## barium copper chromium arsenide BaCuCrAs2 (I-4m2)
PET-OMat-S (machine-learned potential) results
average volume per atom: 22.1 Å³ per atom

## tantalum tungsten nitride TaWN (P4/nmm)
PET-OMat-S (machine-learned potential) results
average volume per atom: 12.7 Å³ per atom

## silver gold oxide Ag3Au3O4 (R-3m)
AM05 results
average volume per atom: 15.8 Å³ per atom

## Lu2Cu2In (P4/mbm)
r2SCAN results
average volume per atom: 19.7 Å³ per atom

## CsFr3H4O4 (P1)
PET-MAD-S 1.6 (machine-learned potential) results
average volume per atom: 19.4 Å³ per atom

## Cu3OS4Sr2 (Imm2)
r2SCAN results
average volume per atom: 18.6 Å³ per atom

## OPRhY (P4/nmm)
PBEsol results
average volume per atom: 15.1 Å³ per atom

## intermetallic SrRu2Ga5 (C2/m)
HISS results
average volume per atom: 18.4 Å³ per atom

## niobium tungsten molybdenum sulfide NbW2MoS8 (Pm)
rVV10 results
average volume per atom: 18.8 Å³ per atom

## tungsten molybdenum chromium carbide WMoCrC3 (P3m1)
r2SCAN results
average volume per atom: 9.7 Å³ per atom

## copper silicide Cu7Si (Immm)
PET-MAD-S 1.6 (machine-learned potential) results
average volume per atom: 11.5 Å³ per atom

## Ag2Cu4As2Se3S5 (Cm)
r2SCAN results
average volume per atom: 20.6 Å³ per atom

## SrMg2Ag4 (I4/mmm)
MS-B86bl results
average volume per atom: 21.6 Å³ per atom

## thallium tungsten bromide Tl2WBr6 (I4/m)
PBEsol results
average volume per atom: 29.1 Å³ per atom

## lithium cadmium cobalt nitride Li2CdCoN2 (Cm)
HSE06 results
remark: doubtful: a missing or small moment may come from starting with too little spin, or none
average volume per atom: 11.2 Å³ per atom

## LiCu4Zn4 (I4/mmm)
SevenNet-0 (machine-learned potential) results
average volume per atom: 13.0 Å³ per atom

## PdCu2Al3 (P4/mmm)
r2SCAN results
average volume per atom: 13.4 Å³ per atom

## AsSe2Sn2 (C2/m)
rev-vdW-DF2 results
average volume per atom: 25.4 Å³ per atom

## HfZr3O8 (C222)
SevenNet-l3i5 (machine-learned potential) results
average volume per atom: 14.7 Å³ per atom

## ZrInSeS (R3m)
PET-OMat-S (machine-learned potential) results
average volume per atom: 24.4 Å³ per atom

## sodium lithium oxide Na5LiO6 (R32)
PBEsol results
average volume per atom: 12.2 Å³ per atom

## intermetallic V2Ga3 (P-1)
r2SCAN results
average volume per atom: 14.3 Å³ per atom

## Y3GaSe2 (Immm)
PBEsol results
average volume per atom: 23.6 Å³ per atom

## strontium chloride SrCl4 (P-1)
r2SCAN results
average volume per atom: 29.2 Å³ per atom